DFT results

a-GaZnO (Ga:Zn = 1:1), Zn atom (bonded to 4 O at 1.91 to 2.11 Å), defect-free, melt-quenched sample 6 by r2SCAN with semicore states (remark: such values missed their lab check; a learned potential made the glass) -> nuclear quadrupole coupling constant C_Q of ⁶⁷Zn -15.5 MHz
a-InZnO (In:Zn = 1:2), Zn atom (bonded to 5 O at 1.89 to 2.25 Å), defect-free, melt-quenched sample 4 by r2SCAN with semicore states (remark: such values missed their lab check; a learned potential made the glass) -> nuclear quadrupole coupling constant C_Q of ⁶⁷Zn -31.7 MHz
In-Ga-Zn oxide (amorphous, 1:3:6 metal atomic ratio), Zn atom (bonded to 4 O; 3.19 Å from the defect) at interstitial H (charge +1; as a hydroxyl; nearest metals Ga at 2.4 Å, Ga at 2.5 Å, Zn at 2.6 Å, Zn at 2.7 Å and Ga at 2.9 Å) by LAK on r2SCAN geometries (remark: such values missed their lab check; a learned potential made the glass) -> nuclear quadrupole coupling constant C_Q of ⁶⁷Zn 18.9 MHz
In-Ga-Zn oxide (amorphous, 5:1:6 metal atomic ratio), Zn atom (bonded to 4 O at 1.94 to 2.05 Å) (the lower in coupling of 2 such), defect-free, melt-quenched sample 6 by r2SCAN with semicore states (remark: such values missed their lab check; a learned potential made the glass) -> nuclear quadrupole coupling constant C_Q of ⁶⁷Zn 20.5 MHz
amorphous In-Zn oxide (In:Zn = 1:5), Zn atom (bonded to 4 O; 3.51 Å from the defect) at an O vacancy (charge +2; the missing O was bonded to 4 Zn; nearest metals Zn at 1.9 Å, Zn at 2.2 Å, Zn at 2.5 Å, Zn at 2.5 Å and Zn at 3.3 Å) by LAK on r2SCAN geometries (remark: such values missed their lab check; a learned potential made the glass) -> nuclear quadrupole coupling constant C_Q of ⁶⁷Zn 16.9 MHz
a-InZnO (In:Zn = 1:3), Zn atom (bonded to 4 O at 1.94 to 2.04 Å), defect-free, melt-quenched sample 7 by r2SCAN with semicore states (remark: such values missed their lab check; a learned potential made the glass) -> nuclear quadrupole coupling constant C_Q of ⁶⁷Zn 18.2 MHz
amorphous In-Zn oxide (In:Zn = 2:1), Zn atom (bonded to 4 O; 3.10 Å from the defect) at an O vacancy holding one H (charge +1; as H on metal; the missing O was bonded to 3 In; nearest metals In at 2.1 Å, In at 2.2 Å, In at 2.5 Å, Zn at 3.1 Å and Zn at 3.1 Å) by HSE06 on r2SCAN geometries (remark: such values missed their lab check; a learned potential made the glass; the sign means little, as η is near 1) -> nuclear quadrupole coupling constant C_Q of ⁶⁷Zn -19.6 MHz
amorphous InGaZnO4 (cooled at 3 K/ps), Zn atom (bonded to 5 O; 2.50 Å from the defect) at interstitial H (charge +1; as a hydroxyl; nearest metals Zn at 2.3 Å, Zn at 2.4 Å, Zn at 2.5 Å, Ga at 2.6 Å and In at 2.9 Å) by LAK on r2SCAN geometries (remark: such values missed their lab check; a learned potential made the glass; includes a lasting rearrangement of the glass; the sign means little, as η is near 1) -> nuclear quadrupole coupling constant C_Q of ⁶⁷Zn -11.1 MHz
a-GaZnO (Ga:Zn = 1:2), Zn atom (bonded to 4 O at 1.89 to 2.15 Å), defect-free, melt-quenched sample 7 by r2SCAN with semicore states (remark: such values missed their lab check; a learned potential made the glass) -> nuclear quadrupole coupling constant C_Q of ⁶⁷Zn 28.2 MHz
In-Ga-Zn oxide (amorphous, 2:1:3 metal atomic ratio), Zn atom (bonded to 4 O at 1.90 to 2.10 Å), defect-free, melt-quenched sample 3 by r2SCAN with semicore states (remark: such values missed their lab check; a learned potential made the glass) -> nuclear quadrupole coupling constant C_Q of ⁶⁷Zn 31.8 MHz
amorphous In-Ga-Zn oxide (In:Ga:Zn = 1:1:2), Zn atom (bonded to 4 O and 1 H; to 4 O without the defect; 1.78 Å from the defect) at interstitial H (charge -1; as H on metal; nearest metals Ga at 1.7 Å, Zn at 1.8 Å, Zn at 2.3 Å, Ga at 2.4 Å and Ga at 3.5 Å) by HSE06 on r2SCAN geometries (remark: such values missed their lab check; a learned potential made the glass; usually not the lowest form at this charge) -> nuclear quadrupole coupling constant C_Q of ⁶⁷Zn 14.9 MHz
a-GaZnO (Ga:Zn = 2:1), Zn atom (bonded to 4 O; 2.09 Å from the defect) at an O vacancy with one H 3.5 Å away (charge -1; as H on metal; the missing O was bonded to 2 Ga and 1 Zn; the metals nearest to the vacant site are Ga at 1.3 Å, Ga at 1.8 Å, Zn at 2.1 Å, Ga at 3.2 Å and Ga at 3.5 Å) by DFT-r2SCAN (remark: such values missed their lab check; a learned potential made the glass; metals trap two of the electrons) -> nuclear quadrupole coupling constant C_Q of ⁶⁷Zn -17.9 MHz, η (EFG) 0.56